Simulation summary

When CaF2 (Fm-3m) is measured, the ionisation energy is 11.96 eV (printed as work function, counted from valence band top). WC gives the (111) surface of CaF₂ (Fm-3m) (12.7 Å thick film) an IP of 8.07 eV.

GGA-PBE gives Ge_Ga in ScIn₂GaO₆ (R3) (substituted fraction x = 1/4) a unit-cell edge length a of 5.398 Å, a cell parameter along the c axis of 14.47 Å, a mean dopant–neighbour distance over the 6 closest atoms of 1.981 Å and a change in average atomic volume of 0.793 %.